DFT results

r2SCAN predicts that interstitial F next to interstitial H in CaF2 [Fm-3m] (charge 0) (remark: such values missed their lab check, which had only other elements) has an initial-state contribution to the Ca 2p XPS binding-energy shift from the pristine crystal, averaged over 3 atoms 2.9 Å from the defect centre of 0.19 eV.